Computed values

Within transition-state theory on optB88-vdW//r2SCAN+rVV10 (no better than guessing on published processes), the initial uptake of PCl3 with no inhibitor on Si(110), with one H on each top Si atom versus amorphous SiO2 with 4.1 OH per nm² (10 Pa precursor partial pressure) (remark: r2SCAN+rVV10 missed its lab check on sticking probabilities; first steps on ideal surfaces, not a film's selectivity; one patch of a glass that a learned potential made; the slab has a lower form; this approach missed its lab check on selectivity) is found to have a log10 of the uptake rate on H-terminated Si(110) over that on SiO2 (400 °C) of -5.6, a log10 of the uptake rate on H-terminated Si(110) over that on SiO2 (500 °C) of -4.8 and a log10 of the uptake rate on H-terminated Si(110) over that on SiO2 (600 °C) of -4.2.